DFT results

monoclinic HfO2 in P21/c, Mn on Hf's site, charge -1, spin 2, about C1 symmetry, nucleus: O with 1 Mn at 1.93 Å and 2 Hf at 2.04 to 2.05 Å, 1.93 Å from the atom with the most spin; r2SCAN on HSE06 geometries; ¹⁷O NQCC -2.85 MHz; spin density integrated over the atom's Voronoi cell -0.007 electrons
beta-Si3N4 in P63/m, Si on N's site next to interstitial H, charge -1, spin 1/2, on the N site with 3 Si at a mean 1.74 Å, about C1 symmetry; hybrid DFT (HSE06) (remark: this charge is never the stable one); total spin-up minus spin-down population of the H atoms 0.21 electrons; total spin-up minus spin-down population of the N atoms 0.22 electrons; total spin-up minus spin-down population of the Si atoms 0.58 electrons
surface step cyclo[CH(SiCl₃)CHCHCHCH]* → (Cp)* + SiCl₃* on the Ru/Si-terminated CsCl-type RuSi(110) surface; optB88-vdW//rev-vdW-DF2 (remark: the same calculation in rev-vdW-DF2 missed its lab check); Ea from the adsorbed reactant 1.69 eV; apparent activation energy relative to the gas-phase reactant 0.33 eV
diamond cubic Si in Fd-3m, As migration by the interstitial mechanism, path: the lowest for long-range travel, charge -1; hybrid DFT (HSE06); E_mig 0.63 eV
sinoite (Si₂N₂O), Sb incorporated on the Si sublattice, charge +1, atom: Si with 1 O at 1.62 Å and 3 N at 1.70 to 1.74 Å, 3.1 Å from the defect; DFT (r2SCAN); QTAIM atomic charge of Si in the ground state 3.13 e; Δq_Bader(Si) relative to the pristine bulk 0.00 e
gas-phase reaction Zn(C2H5)F → ZnHF + C2H4; ωB97M-V//PBE0-D3(BJ) (remark: this method missed its lab check on main-group barriers); activation enthalpy at 298 K (one step) 228.7 kJ/mol
indium gallium oxide (amorphous, 1 In per 1 Ga), O atom (bonded to 1 In and 2 Ga at 1.85 to 2.09 Å) (the higher in coupling of 2 such), pristine, quenched model 4; LAK on r2SCAN geometries (remark: such values missed their lab check; a learned potential made the glass); C_Q(¹⁷O) 4.61 MHz
silicon-rich hydrogenated amorphous silicon nitride (SiN:H) with 13% H (modelled as Si52N56H16), one H2O molecule, at one cell's lowest site, centred 2.38 Å from the nearest atom of the undisturbed glass, closest contact H to N 2.06 Å; r2SCAN on r2SCAN+rVV10 geometries (remark: not checked against measurements; the glass is a bond-switching model; for the intact gas, which may also react with the glass); solution energy E_sol (gas-phase reference, negative = bound) -0.26 eV